Task: estimate the PET-OMAD-S (machine-learned potential) result for the (010) face of MgHgS2 (space group #8) (7.6 Å film).
Answer: E_surf 0.4 J/m²

Q: What does SevenNet-l3i5 (machine-learned potential) give for the (11-20) face of Y3C2 (space group #166) (7.2 Å film)?
A: The E_surf is 1.3 J/m².

Task: estimate the DFT-PBEsol result for the (010) face of Sc2Ru3Al (space group #65) (6.6 Å film).
Answer: E_surf 2.1 J/m²

Task: estimate the TM result for the (110) face of Sr2RuH6 (space group #225) (5.3 Å film) (remark: doubtful: it includes the strain energy of another functional's geometry).
Answer: E_surf 0.8 J/m²

Q: What does vdW-DF give for the (101) face of Au5Zn4Ge (space group #123) (12.5 Å film) (remark: doubtful: it includes the strain energy of another functional's geometry)?
A: The E_surf is 1.1 J/m².

Q: What does DFT-PBEsol give for the (11-20) face of LiYbPb (space group #187) (9.7 Å film)?
A: The E_surf is 0.9 J/m².

Q: What does SevenNet-0 (machine-learned potential) give for the (110) face of V2MoMn (space group #216) (6.2 Å film)?
A: The E_surf is 3.0 J/m².

Q: What does DFT-r2SCAN give for the (001) face of Zr2MoGe6 (space group #21) (13.7 Å film)?
A: The E_surf is 1.5 J/m².

Q: What does DFT-PBEsol give for the (100) face of SrRhNiGa2 (space group #119) (6.2 Å film)?
A: The E_surf is 1.3 J/m².

Q: What does DFT-r2SCAN give for the (010) face of Ca2CuGe2 (space group #12) (6.5 Å film)?
A: The E_surf is 1.2 J/m².

Task: estimate the HSE03 result for the (11-20) surface of Sc4Pd2NiZn (space group R-3m) (9.2 Å film) (remark: doubtful: it includes the strain energy of another functional's geometry).
Answer: E_surf 1.3 J/m²

Q: What does r²SCAN+D4 give for the (001) face of Ag4Cu3 (space group #12) (15.1 Å film)?
A: The E_surf is 1.3 J/m².